Relaxed structures from a DFT study of these cases:
- a 2-atom Ti cluster on bare monoclinic HfO2(-111)
- a single Ti adatom on bare monoclinic HfO2(-111)
- a 3-atom Ti cluster on bare monoclinic HfO2(-111)
- a 4-atom Ti cluster on bare monoclinic HfO2(-111)
- a 5-atom Ti cluster on bare monoclinic HfO2(-111)
- a 6-atom Ti cluster on bare monoclinic HfO2(-111)

They can include metastable forms and reference structures, such as a clean host or a free molecule. Learned potentials proposed many of the starting structures, and made any amorphous part.

A slab (Hf36O72Ti6, net moment 2 μB), relaxed in r2SCAN+rVV10 with the first 36 atoms held:
114
Lattice="11.8704 0 0 -4.9449 11.0328 0 0 0 27.3" pbc="T T F"
O 7.924 3.174 2
O 2.319 6.852 2
O -3.286 10.529 2
O 10.59 0.416 2.448
O 4.985 4.093 2.448
O -0.62 7.771 2.448
O 4.385 0.5 2.553
O -1.22 4.177 2.553
O 5.045 7.855 2.553
O 8.164 0.628 2.949
Hf 9.442 2.306 2.904
O 2.559 4.306 2.949
Hf 3.837 5.984 2.904
O -3.046 7.983 2.949
Hf -1.768 9.662 2.904
O 1.771 1.988 3.136
O 8.036 5.665 3.136
O 2.431 9.343 3.136
Hf 3.79 2.556 3.16
Hf -1.815 6.234 3.16
Hf 4.451 9.911 3.16
Hf 6.25 0.095 3.445
Hf 0.579 0.316 3.425
Hf 0.645 3.772 3.445
Hf 6.844 3.994 3.425
Hf 6.91 7.45 3.445
Hf 1.239 7.671 3.425
O 5.826 2.098 3.943
O 0.221 5.776 3.943
O 6.486 9.454 3.943
O -0.571 2.208 4.154
O 5.695 5.886 4.154
O 0.09 9.564 4.154
O 8.513 3.06 4.492
O 2.908 6.738 4.492
O -2.697 10.416 4.492
O 3.732 2.904 5.134
O -1.869 6.584 5.129
O 4.399 10.248 5.13
O 6.632 0.192 5.499
O 1.03 3.84 5.503
O 7.311 7.532 5.507
O 0.226 0.26 5.728
O 6.499 3.946 5.745
O 0.876 7.632 5.723
Hf 6.151 9.368 6.028
Hf 5.451 2.051 6.064
Hf -0.112 5.702 6.053
O 4.21 0.421 6.188
O -1.393 4.096 6.192
O 4.886 7.788 6.203
Hf -0.287 2.246 6.253
Hf 5.989 5.929 6.298
Hf 0.375 9.603 6.275
Hf 8.54 3.527 6.484
Hf 2.916 7.21 6.48
Hf -2.664 10.88 6.475
O 9.633 1.67 6.568
O 4.05 5.371 6.578
O -1.556 9.029 6.615
Hf 8.363 0.087 6.722
Hf 2.797 3.791 6.773
Hf -2.804 7.405 6.767
O 1.749 1.828 7.033
O 2.41 9.21 7.011
O 8.059 5.498 7.06
O 1.627 5.622 7.233
O 7.204 1.917 7.302
O -3.975 9.28 7.28
O 5.171 10.247 7.635
O 4.491 2.863 7.682
O -1.117 6.505 7.655
O -0.292 2.687 8.287
O 6.058 6.34 8.306
O 0.437 10.122 8.319
O 8.806 3.549 8.624
O 3.282 7.383 8.578
O -2.354 10.955 8.617
O 8.042 0.008 8.834
O 2.414 3.676 8.834
O -3.197 7.35 8.887
Hf 1.461 1.762 9.198
Hf 7.553 1.993 9.342
Hf 7.667 5.402 9.295
Hf 2.137 9.118 9.26
Hf -3.611 9.365 9.316
Hf 2.016 5.733 9.41
O 0.795 7.525 9.396
O 0.237 0.149 9.615
Hf 5.169 10.665 9.582
O 6.485 3.763 9.683
Hf -1.199 6.877 9.717
Hf 4.429 3.239 9.808
Hf 5.002 7.265 9.84
O 6.347 8.872 9.798
O 5.666 1.418 9.945
Hf -1.243 3.435 9.858
O 0.053 5.102 9.897
Hf -0.552 10.79 9.886
O 4.046 5.326 9.986
O 9.477 1.623 10.242
O 9.491 5.267 10.349
O -1.784 9.014 10.252
O 3.135 1.653 10.459
O 3.962 9.244 10.486
O 0.425 2.605 10.781
O 6.636 6.275 10.861
O 0.908 9.746 10.876
Ti 1.03 7.776 11.509
Ti 2.069 3.156 11.893
Ti 0.628 5.422 11.944
Ti 3.341 5.585 11.894
Ti 3.542 8.19 12.187
Ti 5.781 6.336 12.557

A slab (Hf36O72Ti6, net moment 4 μB), relaxed in r2SCAN+rVV10 with the first 36 atoms held:
114
Lattice="11.8704 0 0 -4.9449 11.0328 0 0 0 27.3" pbc="T T F"
O 7.924 3.174 2
O 2.319 6.852 2
O -3.286 10.529 2
O 10.59 0.416 2.448
O 4.985 4.093 2.448
O -0.62 7.771 2.448
O 4.385 0.5 2.553
O -1.22 4.177 2.553
O 5.045 7.855 2.553
O 8.164 0.628 2.949
Hf 9.442 2.306 2.904
O 2.559 4.306 2.949
Hf 3.837 5.984 2.904
O -3.046 7.983 2.949
Hf -1.768 9.662 2.904
O 1.771 1.988 3.136
O 8.036 5.665 3.136
O 2.431 9.343 3.136
Hf 3.79 2.556 3.16
Hf -1.815 6.234 3.16
Hf 4.451 9.911 3.16
Hf 6.25 0.095 3.445
Hf 0.579 0.316 3.425
Hf 0.645 3.772 3.445
Hf 6.844 3.994 3.425
Hf 6.91 7.45 3.445
Hf 1.239 7.671 3.425
O 5.826 2.098 3.943
O 0.221 5.776 3.943
O 6.486 9.454 3.943
O -0.571 2.208 4.154
O 5.695 5.886 4.154
O 0.09 9.564 4.154
O 8.513 3.06 4.492
O 2.908 6.738 4.492
O -2.697 10.416 4.492
O 3.732 2.886 5.14
O -1.891 6.574 5.109
O 4.404 10.249 5.128
O 6.638 0.188 5.5
O 1.032 3.814 5.505
O 7.292 7.526 5.498
O 0.242 0.278 5.735
O 6.495 3.948 5.725
O 0.883 7.638 5.725
Hf 5.474 2.028 6.028
Hf -0.115 5.701 6.026
Hf 6.172 9.373 6.039
O 4.215 0.428 6.224
O -1.383 4.088 6.222
O 4.889 7.784 6.231
Hf -0.28 2.235 6.295
Hf 5.968 5.93 6.298
Hf 0.378 9.61 6.294
Hf 8.536 3.545 6.473
O 4.037 5.342 6.549
Hf 2.918 7.189 6.475
Hf -2.679 10.869 6.524
O 9.627 1.685 6.569
O -1.549 9.041 6.6
Hf 8.381 0.09 6.714
Hf -2.837 7.462 6.736
Hf 2.762 3.778 6.757
O 2.445 9.186 7.026
O 1.782 1.827 7.114
O 7.991 5.52 7.066
O 1.619 5.61 7.212
O 7.215 1.938 7.281
O -3.981 9.292 7.272
O -1.148 6.517 7.549
O 5.197 10.276 7.624
O 4.554 2.894 7.658
O -0.286 2.569 8.342
O 0.481 10.123 8.318
O 5.923 6.28 8.371
O 8.797 3.599 8.614
O 3.286 7.261 8.593
O -2.344 10.93 8.709
O 8.041 0.016 8.81
O 2.485 3.716 8.841
O -3.197 7.343 8.82
Hf 2.164 9.103 9.232
Hf 1.462 1.774 9.335
Hf 7.595 1.991 9.318
Hf 7.62 5.449 9.267
Hf 2.019 5.726 9.419
O 0.805 7.477 9.444
Hf -3.585 9.344 9.526
Hf 4.488 3.228 9.622
O 0.028 5.034 9.648
Hf -1.188 6.846 9.562
Hf 5.173 10.624 9.575
O 0.242 0.15 9.701
O 6.504 3.783 9.719
O 6.328 8.819 9.833
O 5.757 1.425 9.941
Hf -1.316 3.401 9.865
Hf 4.941 7.234 9.947
Hf -0.528 10.865 9.901
O -1.495 8.908 10.004
O 9.46 1.608 10.236
O 3.316 1.72 10.323
O 3.965 9.146 10.269
O 4.013 5.214 10.367
O 9.452 5.259 10.415
O 0.458 2.778 10.862
O 6.7 6.397 10.857
O 1.014 9.636 10.873
Ti 0.549 4.619 11.642
Ti 0.957 7.691 11.564
Ti -1.709 8.617 11.926
Ti 2.912 5.87 12.01
Ti 7.727 7.61 12.011
Ti -1.759 6.002 12.224

A slab (Hf36O72Ti6, net moment 4 μB), relaxed in r2SCAN+rVV10 with the first 36 atoms held:
114
Lattice="11.8704 0 0 -4.9449 11.0328 0 0 0 27.3" pbc="T T F"
O 7.924 3.174 2
O 2.319 6.852 2
O -3.286 10.529 2
O 10.59 0.416 2.448
O 4.985 4.093 2.448
O -0.62 7.771 2.448
O 4.385 0.5 2.553
O -1.22 4.177 2.553
O 5.045 7.855 2.553
O 8.164 0.628 2.949
Hf 9.442 2.306 2.904
O 2.559 4.306 2.949
Hf 3.837 5.984 2.904
O -3.046 7.983 2.949
Hf -1.768 9.662 2.904
O 1.771 1.988 3.136
O 8.036 5.665 3.136
O 2.431 9.343 3.136
Hf 3.79 2.556 3.16
Hf -1.815 6.234 3.16
Hf 4.451 9.911 3.16
Hf 6.25 0.095 3.445
Hf 0.579 0.316 3.425
Hf 0.645 3.772 3.445
Hf 6.844 3.994 3.425
Hf 6.91 7.45 3.445
Hf 1.239 7.671 3.425
O 5.826 2.098 3.943
O 0.221 5.776 3.943
O 6.486 9.454 3.943
O -0.571 2.208 4.154
O 5.695 5.886 4.154
O 0.09 9.564 4.154
O 8.513 3.06 4.492
O 2.908 6.738 4.492
O -2.697 10.416 4.492
O 3.728 2.894 5.127
O -1.87 6.564 5.134
O 4.394 10.247 5.131
O 6.628 0.153 5.505
O 1.043 3.86 5.508
O 7.294 7.543 5.499
O 0.232 0.262 5.749
O 6.481 3.959 5.718
O 0.886 7.618 5.722
Hf -0.115 5.696 6.03
Hf 5.484 2.027 6.053
Hf 6.122 9.395 6.059
O 4.22 0.41 6.246
O -1.377 4.113 6.215
O 4.876 7.772 6.199
Hf -0.273 2.249 6.296
Hf 5.982 5.922 6.279
Hf 0.365 9.595 6.27
Hf 8.524 3.536 6.473
Hf 2.942 7.199 6.469
O -1.592 9.024 6.546
Hf -2.677 10.876 6.493
O 9.658 1.687 6.571
O 4.044 5.358 6.608
Hf -2.847 7.436 6.733
Hf 8.401 0.11 6.75
Hf 2.795 3.733 6.769
O 8.016 5.53 7.022
O 2.412 9.178 7.033
O 1.795 1.82 7.055
O 7.238 1.945 7.207
O 1.629 5.623 7.284
O -4.011 9.258 7.312
O 4.487 2.861 7.633
O -1.078 6.6 7.642
O 5.156 10.204 7.673
O -0.223 2.638 8.301
O 6.037 6.414 8.333
O 0.339 9.888 8.343
O 8.878 3.691 8.568
O 3.233 7.296 8.63
O -2.433 10.893 8.633
O -3.171 7.343 8.85
O 3.074 11.002 8.801
O 2.39 3.682 8.877
Hf 2.095 9.112 9.176
Hf 1.373 1.73 9.3
Hf 7.746 5.413 9.287
Hf 1.986 5.693 9.326
Hf 7.623 2.039 9.365
O 6.402 3.819 9.409
Hf -3.663 9.329 9.357
Hf -1.095 6.976 9.601
O 0.21 0.073 9.706
O 5.646 1.371 9.676
Hf 4.402 3.183 9.703
O 0.064 5.187 9.736
Hf -1.279 3.571 9.838
O 0.909 7.515 9.756
Hf 5.098 10.586 9.76
Hf 5.055 7.073 9.9
O 6.32 8.748 9.949
Hf -0.644 10.808 9.889
O 9.654 1.608 9.976
O 3.202 1.608 10.298
O 3.814 5.324 10.252
O -1.751 8.966 10.268
O -2.307 5.535 10.494
O 3.798 8.975 10.507
O 0.346 2.609 10.866
O 6.486 6.005 10.899
O 1.214 10.143 10.872
Ti 6.617 4.016 11.513
Ti 6.109 1.279 11.736
Ti 8.865 1.826 11.859
Ti 2.894 10.226 11.888
Ti 9.17 4.438 12.186
Ti -0.538 2.816 12.552

A slab (Hf36O72Ti6, net moment 2 μB), relaxed in r2SCAN+rVV10 with the first 36 atoms held:
114
Lattice="11.8704 0 0 -4.9449 11.0328 0 0 0 27.3" pbc="T T F"
O 7.924 3.174 2
O 2.319 6.852 2
O -3.286 10.529 2
O 10.59 0.416 2.448
O 4.985 4.093 2.448
O -0.62 7.771 2.448
O 4.385 0.5 2.553
O -1.22 4.177 2.553
O 5.045 7.855 2.553
O 8.164 0.628 2.949
Hf 9.442 2.306 2.904
O 2.559 4.306 2.949
Hf 3.837 5.984 2.904
O -3.046 7.983 2.949
Hf -1.768 9.662 2.904
O 1.771 1.988 3.136
O 8.036 5.665 3.136
O 2.431 9.343 3.136
Hf 3.79 2.556 3.16
Hf -1.815 6.234 3.16
Hf 4.451 9.911 3.16
Hf 6.25 0.095 3.445
Hf 0.579 0.316 3.425
Hf 0.645 3.772 3.445
Hf 6.844 3.994 3.425
Hf 6.91 7.45 3.445
Hf 1.239 7.671 3.425
O 5.826 2.098 3.943
O 0.221 5.776 3.943
O 6.486 9.454 3.943
O -0.571 2.208 4.154
O 5.695 5.886 4.154
O 0.09 9.564 4.154
O 8.513 3.06 4.492
O 2.908 6.738 4.492
O -2.697 10.416 4.492
O 3.722 2.888 5.118
O -1.874 6.55 5.134
O 4.4 10.245 5.136
O 6.63 0.151 5.505
O 1.029 3.856 5.499
O 7.297 7.543 5.499
O 0.231 0.261 5.735
O 6.48 3.956 5.717
O 0.893 7.621 5.732
Hf 5.486 2.023 6.046
Hf -0.115 5.696 6.027
Hf 6.141 9.386 6.035
O 4.225 0.409 6.248
O 4.881 7.781 6.209
Hf -0.284 2.239 6.297
O -1.372 4.106 6.258
Hf 5.978 5.917 6.279
Hf 0.377 9.588 6.298
Hf 8.522 3.526 6.48
Hf 2.939 7.217 6.489
Hf -2.671 10.887 6.489
O 9.648 1.672 6.562
O 4.043 5.356 6.598
O -1.595 9.03 6.552
Hf 8.374 0.098 6.749
Hf 2.783 3.74 6.74
Hf -2.842 7.436 6.733
O 1.765 1.833 7.045
O 8.017 5.513 7.035
O 2.443 9.192 7.056
O 7.236 1.944 7.203
O 1.62 5.604 7.275
O -3.996 9.279 7.299
O 4.466 2.859 7.598
O -1.065 6.617 7.63
O 5.202 10.23 7.667
O -0.288 2.541 8.343
O 6.032 6.407 8.326
O 0.344 9.847 8.341
O 8.862 3.642 8.603
O 3.213 7.239 8.621
O -2.437 10.963 8.654
O -3.177 7.339 8.826
O 3.111 11.031 8.822
O 2.381 3.653 8.856
Hf 1.354 1.735 9.315
Hf 7.717 5.415 9.31
Hf 1.978 5.681 9.317
Hf 2.09 9.139 9.318
Hf -3.633 9.329 9.344
Hf 7.594 2.03 9.383
O 6.372 3.814 9.436
O 5.618 1.358 9.548
Hf 4.401 3.234 9.637
Hf -1.088 6.981 9.585
Hf 5.12 10.519 9.648
O 0.211 0.06 9.75
O 0.037 5.15 9.699
O 0.92 7.472 9.791
Hf -1.293 3.56 9.865
Hf 5.037 7.088 9.882
O 6.385 8.724 9.913
Hf -0.634 10.801 9.901
O 9.566 1.527 10.215
O 3.821 5.3 10.214
O -1.759 8.949 10.243
O 3.943 8.969 10.315
O -2.32 5.553 10.444
O 3.163 1.683 10.476
O 1.141 10.118 10.809
O 0.352 2.616 10.887
O 6.476 5.987 10.899
Ti 6.212 0.955 11.629
Ti 6.554 3.934 11.588
Ti 8.835 2.118 12.003
Ti 9.172 4.609 12.197
Ti 4.172 1.848 12.252
Ti -0.495 2.917 12.602

A slab (Hf36O72Ti6, net moment 2 μB), relaxed in r2SCAN+rVV10 with the first 36 atoms held:
114
Lattice="11.8704 0 0 -4.9449 11.0328 0 0 0 27.3" pbc="T T F"
O 7.924 3.174 2
O 2.319 6.852 2
O -3.286 10.529 2
O 10.59 0.416 2.448
O 4.985 4.093 2.448
O -0.62 7.771 2.448
O 4.385 0.5 2.553
O -1.22 4.177 2.553
O 5.045 7.855 2.553
O 8.164 0.628 2.949
Hf 9.442 2.306 2.904
O 2.559 4.306 2.949
Hf 3.837 5.984 2.904
O -3.046 7.983 2.949
Hf -1.768 9.662 2.904
O 1.771 1.988 3.136
O 8.036 5.665 3.136
O 2.431 9.343 3.136
Hf 3.79 2.556 3.16
Hf -1.815 6.234 3.16
Hf 4.451 9.911 3.16
Hf 6.25 0.095 3.445
Hf 0.579 0.316 3.425
Hf 0.645 3.772 3.445
Hf 6.844 3.994 3.425
Hf 6.91 7.45 3.445
Hf 1.239 7.671 3.425
O 5.826 2.098 3.943
O 0.221 5.776 3.943
O 6.486 9.454 3.943
O -0.571 2.208 4.154
O 5.695 5.886 4.154
O 0.09 9.564 4.154
O 8.513 3.06 4.492
O 2.908 6.738 4.492
O -2.697 10.416 4.492
O 3.72 2.905 5.131
O -1.87 6.575 5.13
O 4.401 10.243 5.137
O 6.631 0.182 5.496
O 1.03 3.837 5.509
O 7.305 7.541 5.497
O 0.23 0.259 5.731
O 6.497 3.933 5.735
O 0.87 7.625 5.726
Hf 5.449 2.039 6.031
Hf 6.144 9.361 6.034
Hf -0.098 5.701 6.071
O 4.21 0.415 6.199
O -1.379 4.082 6.239
O 4.873 7.791 6.226
Hf -0.285 2.237 6.263
Hf 5.995 5.916 6.256
Hf 0.368 9.594 6.279
Hf 8.54 3.519 6.482
Hf 2.896 7.185 6.501
Hf -2.67 10.884 6.474
O 9.629 1.65 6.563
O 4.065 5.369 6.571
O -1.575 9.032 6.611
Hf 8.359 0.066 6.728
Hf 2.769 3.822 6.8
Hf -2.82 7.396 6.765
O 8.079 5.481 7.029
O 2.398 9.202 7.019
O 1.755 1.837 7.057
O 7.198 1.899 7.293
O 1.64 5.622 7.258
O -3.987 9.293 7.296
O 4.483 2.858 7.629
O -1.13 6.525 7.642
O 5.182 10.231 7.673
O 6.166 6.437 8.211
O -0.309 2.56 8.321
O 0.402 10.074 8.334
O 8.784 3.529 8.614
O 3.225 7.399 8.619
O -2.379 10.981 8.634
O 3.095 11.017 8.847
O 2.409 3.665 8.879
O -3.211 7.362 8.898
Hf 1.437 1.79 9.23
Hf 7.562 1.962 9.325
Hf 7.607 5.418 9.34
Hf 2.109 9.108 9.306
Hf -3.605 9.389 9.329
O 0.749 7.515 9.504
O 4.233 5.262 9.65
Hf 5.054 7.331 9.644
Hf 5.165 10.667 9.621
O 0.24 0.182 9.743
Hf 4.468 3.179 9.659
O 6.505 3.715 9.695
O 0.02 5.076 9.721
Hf 2.098 5.754 9.691
Hf -1.232 6.868 9.686
Hf -1.324 3.431 9.813
O 5.665 1.382 9.87
O 6.375 8.904 9.858
Hf -0.584 10.792 9.88
O 9.469 1.611 10.261
O 9.438 5.276 10.321
O -1.788 9.014 10.262
O 3.148 1.667 10.492
O 3.956 9.199 10.481
O 6.389 6.17 10.806
O 0.538 2.831 10.874
O 0.852 9.787 10.914
Ti 4.585 5.49 11.612
Ti 0.837 7.882 11.553
Ti 0.083 4.867 11.749
Ti 2.341 3.264 11.833
Ti 3.33 7.861 11.935
Ti 2.133 5.752 12.635

A slab (Hf36O72Ti6, net moment 2 μB), relaxed in r2SCAN+rVV10 with the first 36 atoms held:
114
Lattice="11.8704 0 0 -4.9449 11.0328 0 0 0 27.3" pbc="T T F"
O 7.924 3.174 2
O 2.319 6.852 2
O -3.286 10.529 2
O 10.59 0.416 2.448
O 4.985 4.093 2.448
O -0.62 7.771 2.448
O 4.385 0.5 2.553
O -1.22 4.177 2.553
O 5.045 7.855 2.553
O 8.164 0.628 2.949
Hf 9.442 2.306 2.904
O 2.559 4.306 2.949
Hf 3.837 5.984 2.904
O -3.046 7.983 2.949
Hf -1.768 9.662 2.904
O 1.771 1.988 3.136
O 8.036 5.665 3.136
O 2.431 9.343 3.136
Hf 3.79 2.556 3.16
Hf -1.815 6.234 3.16
Hf 4.451 9.911 3.16
Hf 6.25 0.095 3.445
Hf 0.579 0.316 3.425
Hf 0.645 3.772 3.445
Hf 6.844 3.994 3.425
Hf 6.91 7.45 3.445
Hf 1.239 7.671 3.425
O 5.826 2.098 3.943
O 0.221 5.776 3.943
O 6.486 9.454 3.943
O -0.571 2.208 4.154
O 5.695 5.886 4.154
O 0.09 9.564 4.154
O 8.513 3.06 4.492
O 2.908 6.738 4.492
O -2.697 10.416 4.492
O 3.729 2.897 5.127
O -1.86 6.572 5.136
O 4.384 10.267 5.133
O 6.639 0.16 5.51
O 1.036 3.857 5.497
O 7.297 7.53 5.499
O 0.237 0.26 5.727
O 6.476 3.948 5.729
O 0.899 7.628 5.74
Hf -0.12 5.685 6.032
Hf 6.111 9.395 6.035
Hf 5.506 2.024 6.074
O 4.222 0.41 6.225
Hf -0.273 2.238 6.25
O -1.391 4.115 6.228
O 4.871 7.773 6.185
Hf 5.976 5.917 6.28
Hf 0.383 9.605 6.271
Hf 8.5 3.502 6.5
Hf 2.937 7.214 6.475
Hf -2.668 10.877 6.479
O 9.665 1.69 6.559
O 4.03 5.358 6.604
O -1.57 9.011 6.579
Hf -2.846 7.423 6.728
Hf 8.391 0.143 6.809
Hf 2.788 3.729 6.758
O 8.017 5.512 7.034
O 1.787 1.812 7.052
O 2.434 9.214 7.08
O 7.238 1.936 7.26
O 1.61 5.61 7.287
O -3.998 9.26 7.282
O 4.457 2.845 7.637
O 5.166 10.214 7.63
O -1.078 6.546 7.677
O -0.2 2.686 8.231
O 6.014 6.417 8.315
O 0.385 9.978 8.326
O 8.842 3.651 8.625
O 3.217 7.282 8.603
O -2.408 10.899 8.608
O -3.163 7.35 8.839
O 8.119 0.059 8.933
O 2.356 3.693 8.889
Hf 2.113 9.154 9.24
Hf 1.338 1.734 9.304
Hf 7.706 5.431 9.302
Hf 1.992 5.719 9.324
Hf -3.633 9.321 9.316
O 6.329 3.859 9.469
O 0.24 0.045 9.63
Hf -1.215 3.691 9.65
Hf -1.104 7.007 9.62
O 5.608 1.423 9.73
Hf 7.67 2.117 9.694
Hf 4.35 3.209 9.691
O 0.899 7.569 9.707
Hf 5.152 10.483 9.702
Hf -0.66 10.815 9.818
O 0.115 5.255 9.924
Hf 5.011 7.12 9.866
O 6.364 8.722 9.874
O 3.147 1.614 10.315
O 3.805 5.345 10.251
O -1.724 8.979 10.257
O 3.824 8.939 10.418
O -2.321 5.54 10.461
O 0.068 2.477 10.784
O 6.456 6.117 10.897
O 1.271 10.229 10.889
Ti 6.412 4.211 11.531
Ti 10.256 1.776 11.629
O 4.987 10.942 11.731
Ti 5.649 1.254 11.764
Ti 3.021 10.757 11.842
Ti 8.93 4.213 11.937
Ti 7.693 2.155 12.647

A slab (Hf36O72Ti6, net moment 2 μB), relaxed in PBEsol with the first 36 atoms held:
114
Lattice="11.8704 0 0 -4.9449 11.0328 0 0 0 27.3" pbc="T T F"
O 7.924 3.174 2
O 2.319 6.852 2
O -3.286 10.529 2
O 10.59 0.416 2.448
O 4.985 4.093 2.448
O -0.62 7.771 2.448
O 4.385 0.5 2.553
O -1.22 4.177 2.553
O 5.045 7.855 2.553
O 8.164 0.628 2.949
Hf 9.442 2.306 2.904
O 2.559 4.306 2.949
Hf 3.837 5.984 2.904
O -3.046 7.983 2.949
Hf -1.768 9.662 2.904
O 1.771 1.988 3.136
O 8.036 5.665 3.136
O 2.431 9.343 3.136
Hf 3.79 2.556 3.16
Hf -1.815 6.234 3.16
Hf 4.451 9.911 3.16
Hf 6.25 0.095 3.445
Hf 0.579 0.316 3.425
Hf 0.645 3.772 3.445
Hf 6.844 3.994 3.425
Hf 6.91 7.45 3.445
Hf 1.239 7.671 3.425
O 5.826 2.098 3.943
O 0.221 5.776 3.943
O 6.486 9.454 3.943
O -0.571 2.208 4.154
O 5.695 5.886 4.154
O 0.09 9.564 4.154
O 8.513 3.06 4.492
O 2.908 6.738 4.492
O -2.697 10.416 4.492
O 3.717 2.882 5.121
O -1.876 6.546 5.134
O 4.402 10.24 5.133
O 6.624 0.151 5.501
O 1.027 3.855 5.498
O 7.294 7.546 5.498
O 0.234 0.26 5.73
O 6.48 3.955 5.709
O 0.891 7.614 5.73
Hf 5.479 2.019 6.038
Hf -0.118 5.689 6.022
Hf 6.142 9.378 6.026
O 4.878 7.779 6.21
O 4.221 0.408 6.257
Hf -0.28 2.239 6.297
O -1.373 4.1 6.261
Hf 5.978 5.918 6.275
Hf 0.379 9.587 6.298
Hf 8.513 3.527 6.475
Hf 2.932 7.212 6.49
Hf -2.677 10.887 6.493
O 9.648 1.672 6.567
O 4.04 5.356 6.591
O -1.597 9.034 6.556
Hf 8.373 0.096 6.738
Hf -2.841 7.436 6.737
Hf 2.783 3.737 6.752
O 8.011 5.516 7.032
O 2.435 9.189 7.046
O 1.76 1.833 7.054
O 7.234 1.942 7.186
O 1.621 5.593 7.275
O -3.993 9.282 7.3
O 4.479 2.879 7.598
O -1.069 6.617 7.621
O 5.201 10.229 7.65
O 6.025 6.391 8.321
O 0.337 9.838 8.34
O -0.286 2.533 8.351
O 8.843 3.638 8.593
O 3.199 7.238 8.624
O -2.455 10.986 8.681
O -3.182 7.334 8.826
O 3.104 11.008 8.804
O 2.378 3.634 8.871
Hf 1.33 1.739 9.349
Hf 7.708 5.421 9.318
Hf 1.978 5.676 9.314
Hf 2.073 9.133 9.323
Hf -3.631 9.333 9.342
Hf 7.612 1.997 9.35
O 5.618 1.357 9.514
O 6.395 3.794 9.505
Hf 4.411 3.227 9.638
Hf -1.093 6.97 9.578
Hf 5.114 10.497 9.624
O 0.028 5.139 9.678
O 0.199 0.054 9.768
Hf -1.319 3.565 9.844
O 0.913 7.458 9.807
Hf 5.04 7.074 9.882
O 6.379 8.724 9.896
Hf -0.635 10.795 9.906
O 9.531 1.494 10.226
O 3.83 5.288 10.195
O -1.76 8.936 10.225
O 3.939 8.969 10.316
O 3.159 1.714 10.539
O -2.327 5.552 10.462
O 1.129 10.125 10.801
O 0.259 2.607 10.922
O 6.477 5.999 10.884
Ti 6.164 1.022 11.559
Ti 6.69 3.823 11.587
Ti 8.78 2.098 12.007
Ti 4.187 1.818 12.219
Ti 9.159 4.577 12.173
Ti -0.645 3.044 12.553

A slab (Hf36O72Ti6, net moment 2 μB), relaxed in rev-vdW-DF2 with the first 36 atoms held:
114
Lattice="11.8704 0 0 -4.9449 11.0328 0 0 0 27.3" pbc="T T F"
O 7.924 3.174 2
O 2.319 6.852 2
O -3.286 10.529 2
O 10.59 0.416 2.448
O 4.985 4.093 2.448
O -0.62 7.771 2.448
O 4.385 0.5 2.553
O -1.22 4.177 2.553
O 5.045 7.855 2.553
O 8.164 0.628 2.949
Hf 9.442 2.306 2.904
O 2.559 4.306 2.949
Hf 3.837 5.984 2.904
O -3.046 7.983 2.949
Hf -1.768 9.662 2.904
O 1.771 1.988 3.136
O 8.036 5.665 3.136
O 2.431 9.343 3.136
Hf 3.79 2.556 3.16
Hf -1.815 6.234 3.16
Hf 4.451 9.911 3.16
Hf 6.25 0.095 3.445
Hf 0.579 0.316 3.425
Hf 0.645 3.772 3.445
Hf 6.844 3.994 3.425
Hf 6.91 7.45 3.445
Hf 1.239 7.671 3.425
O 5.826 2.098 3.943
O 0.221 5.776 3.943
O 6.486 9.454 3.943
O -0.571 2.208 4.154
O 5.695 5.886 4.154
O 0.09 9.564 4.154
O 8.513 3.06 4.492
O 2.908 6.738 4.492
O -2.697 10.416 4.492
O 3.715 2.884 5.134
O -1.881 6.545 5.149
O 4.396 10.241 5.149
O 6.63 0.152 5.516
O 1.031 3.857 5.511
O 7.3 7.547 5.513
O 0.228 0.256 5.75
O 6.478 3.953 5.73
O 0.888 7.613 5.75
Hf -0.117 5.692 6.043
Hf 6.142 9.381 6.049
Hf 5.48 2.022 6.059
O 4.876 7.778 6.233
O 4.22 0.407 6.279
Hf -0.28 2.238 6.321
O -1.376 4.099 6.289
Hf 5.978 5.918 6.3
Hf 0.378 9.586 6.325
Hf 8.512 3.518 6.498
Hf 2.929 7.206 6.512
Hf -2.68 10.882 6.513
O 9.645 1.665 6.584
O 4.038 5.351 6.61
O -1.599 9.027 6.57
Hf 8.369 0.085 6.772
Hf 2.781 3.728 6.778
Hf -2.842 7.427 6.766
O 1.761 1.83 7.072
O 8.011 5.51 7.064
O 2.434 9.186 7.079
O 7.227 1.935 7.233
O 1.613 5.586 7.315
O -4 9.276 7.34
O 4.483 2.872 7.638
O -1.063 6.611 7.665
O 5.206 10.223 7.697
O -0.297 2.512 8.391
O 6.013 6.378 8.366
O 0.326 9.824 8.387
O 8.841 3.632 8.639
O 3.201 7.233 8.662
O -2.449 10.978 8.714
O 2.377 3.624 8.914
O -3.181 7.326 8.87
O 3.099 11.002 8.857
Hf 1.329 1.734 9.404
Hf 7.603 1.991 9.414
Hf 7.706 5.414 9.366
Hf 1.973 5.667 9.369
Hf 2.07 9.125 9.381
Hf -3.634 9.324 9.397
O 5.607 1.346 9.579
O 6.386 3.791 9.558
Hf -1.097 6.961 9.638
Hf 4.405 3.214 9.697
O 0.023 5.123 9.731
Hf 5.114 10.492 9.686
O 0.202 0.047 9.849
Hf -1.325 3.547 9.91
Hf 5.033 7.064 9.947
O 0.913 7.448 9.878
O 6.376 8.709 9.948
Hf -0.644 10.786 9.973
O 9.534 1.49 10.29
O 3.818 5.282 10.275
O -1.772 8.93 10.309
O 3.931 8.96 10.395
O -2.333 5.543 10.531
O 3.15 1.701 10.614
O 1.122 10.105 10.875
O 0.281 2.609 10.979
O 6.487 5.994 10.953
Ti 6.172 1.004 11.658
Ti 6.671 3.822 11.674
Ti 8.779 2.091 12.095
Ti 4.186 1.826 12.319
Ti 9.171 4.579 12.272
Ti -0.613 3.033 12.644
